When a C atom (in C2H3O2; bonded to 3 H and C) of reacted acetic acid (split into C2H3O2 (on Hf) and H (on O)) on hydroxylated monoclinic HfO2(-111), with 2.3 terminal OH and 2.3 bridging OH per nm² (coverage 0.76 per nm²) is calculated with r²SCAN+rVV10 (remark: other products may be lower), the bonded C–H distance is 1.09 Å, the bonded C–C distance is 1.50 Å and the vertical offset Δz from the highest non-H atom of the pre-adsorption surface is 2.2 Å. We ran DFT-HSE06 on substitutional C on the O site in MgO (charge +2, spin 1, about C2v symmetry, nucleus: Mg with 5 O at 2.01 to 2.14 Å and 1 C at 2.29 Å, 2.29 Å from the atom with the most spin, mean of 2 alike) (remark: this charge is never the stable one; the isotropic part lacks core polarization) and found that its principal value of A(²⁵Mg) with the lowest magnitude is -4.08 MHz, its magnesium-25 hyperfine interaction along the principal axis of second-strongest coupling is -4.10 MHz and its ²⁵Mg principal hyperfine coupling constant of largest magnitude is -7.19 MHz.